Calculated properties

According to r²SCAN, MgZnO₂ in space group Pmc2₁ with 1.56% H substitution on the O sublattice, 6.6×10²⁰ cm⁻³ (ordered alloy, periodic array of neutral dopants, site beside 2 Mg and 2 Zn, at the undoped r2SCAN lattice, site symmetry m) (remark: not checked against measurements; another form is close in energy, and other methods may prefer it) has a mean nearest-neighbor distance of H of 2.106 Å, a shortest nearest-neighbor distance of H of 1.948 Å, a longest nearest-neighbor distance of H of 2.299 Å, a displacement of H from the lattice site of 0.15 Å, a mean nearest-neighbor distance of the replaced atom in the undoped host of 1.977 Å and a mean linear lattice strain if the cell were freed of 0.131 %.